DFT results

orthorhombic CaMoO3 | r2SCAN+U | gain of the lowest order found, collinear or not, over the try's own 0.0 meV per magnetic atom | gain of a non-collinear order with the crystal held 0.0 meV per magnetic atom | gain of a non-collinear order over the lowest collinear one 0.0 meV per magnetic atom | gain of a non-coplanar order over the lowest flat or collinear one 0.0 meV per magnetic atom | lead of the lowest order, collinear or not, over parallel spins 62.4 meV per magnetic atom | magnetisation with spins free to turn 0.00 T
PrVO3 [Pnma] | r²SCAN | gain of the lowest order found, collinear or not, over the try's own 0.0 meV per magnetic atom | gain of a non-collinear order with the crystal held 0.0 meV per magnetic atom | gain of a non-collinear order over the lowest collinear one 0.0 meV per magnetic atom | gain of a non-coplanar order over the lowest flat or collinear one 0.0 meV per magnetic atom